At the r²SCAN level, In substituting for Ga (next to 2 As and 2 Bi) in Ga4As3Bi (C2) (1 in 24) shows a lattice parameter along the a axis of 8.302 Å, a lattice parameter b of 11.77 Å, a unit cell dimension c of 4.126 Å, a ⟨d_NN⟩ (dopant site, 4-fold coordination) of 2.685 Å and a change in average atomic volume of 0.952 %.
At the r²SCAN level, F2 Sr2 Te2 Zn1 (P-4m2) shows a lattice parameter along the a axis of 4.241 Å and a unit cell dimension c of 9.342 Å.
According to r2SCAN+rVV10, Bi2 Ge1 Sn1 Te5 (R3m) has a lattice parameter along the a axis of 4.327 Å and a unit cell dimension c of 54.96 Å.
At the r²SCAN level, an O_{C} center in C1 Si4 Sn1 (P3m1) (1 out of 4) shows a lattice parameter along the a axis of 3.788 Å, a unit cell dimension c of 9.211 Å, an average distance from the dopant site to its nearest neighbor of 1.707 Å and a change in average atomic volume of 1.235 %.
According to PBEsol, a (110) surface slab of Ag1 Pd1 Sr2 (thickness t ≈ 13 Å) has a lattice parameter along the a axis of 5.292 Å, a lattice parameter b of 7.483 Å, an average nearest-neighbor distance of 3.096 Å and a vertical height h between the lowest and highest atoms of 10.92 Å.
At the r²SCAN level, In2 Pd1 Y6 (P-62m) shows a lattice parameter along the a axis of 8.765 Å and a unit cell dimension c of 3.828 Å.
At the r²SCAN level, a W_{Ta} center (site 3 of 3) in C3 Hf1 Ta3 (R3m) (1 out of 12) shows a lattice parameter along the a axis of 3.146 Å, a unit cell dimension c of 30.82 Å, a ⟨d_NN⟩ (dopant site, 3-fold coordination) of 2.167 Å and a change in average atomic volume of -0.756 %.
At the r²SCAN level, an As_{C} center in C1 N1 (Pnnm) (1 out of 16) shows a lattice parameter along the a axis of 3.964 Å, a lattice parameter b of 5.617 Å, a unit cell dimension c of 2.395 Å, a ⟨d_NN⟩ (dopant site, 4-fold coordination) of 1.810 Å and a change in average atomic volume of 8.364 %.
According to r²SCAN, Ge1 Ir1 La1 (P213) has a lattice parameter along the a axis of 6.507 Å, a volumetric mass density of 9.732 g cm⁻³, an average nearest-neighbor distance of 2.635 Å and a minimum interatomic distance of 2.397 Å.
According to r²SCAN, a Mg_{Au} center in A15 V3Au (1 out of 8) has a lattice parameter along the a axis of 4.841 Å, a ⟨d_NN⟩ (dopant site, 12-fold coordination) of 2.687 Å and a change in average atomic volume of 0.061 %.
At the r²SCAN level, vanadium incorporated on the Ta sublattice in Ta1 Ti5 (P-62m) (1 out of 6) shows a lattice parameter along the a axis of 5.065 Å, a unit cell dimension c of 4.684 Å, a ⟨d_NN⟩ (dopant site, 12-fold coordination) of 2.863 Å and a change in average atomic volume of -0.767 %.
At the r²SCAN level, Cu1 In1 Ni2 (I-4m2) shows a lattice parameter along the a axis of 3.760 Å and a unit cell dimension c of 7.324 Å.
At the r²SCAN level, CdZnGeSe4 (I-4) shows a lattice parameter along the a axis of 5.535 Å and a unit cell dimension c of 11.76 Å.
At the r²SCAN level, Br substituting for Te (site 5 of 5) in Zn7Se2Te5 (Cm) (1 in 15) shows a lattice parameter along the a axis of 7.367 Å, a lattice parameter b of 4.241 Å, a unit cell dimension c of 24.37 Å, a ⟨d_NN⟩ (dopant site, 4-fold coordination) of 2.730 Å and a change in average atomic volume of 0.642 %.
At the r²SCAN level, Mg substituting for Mo (10-fold site) in MoAl4 (Cm) (1 in 6) shows a lattice parameter along the a axis of 5.240 Å, a lattice parameter b of 17.84 Å, a unit cell dimension c of 5.171 Å, a ⟨d_NN⟩ (dopant site, 10-fold coordination) of 2.791 Å and a change in average atomic volume of 0.694 %.
At the r²SCAN level, a Ti_{Ta} center in Au4 Ta1 (I4/mmm) (1 out of 5) shows a lattice parameter along the a axis of 2.928 Å, a unit cell dimension c of 20.34 Å, a ⟨d_NN⟩ (dopant site, 12-fold coordination) of 2.871 Å and a change in average atomic volume of -0.236 %.